DFT results

Task: estimate the rev-vdW-DF2 result for the elementary step acac* + H2O* -> Hacac* + OH* on the Ir(211) surface (Hacac: acetylacetone (enol), acac: acetylacetonate) (remark: not checked against measurements).
Answer: ΔE_rxn (species adsorbed separately) -0.14 eV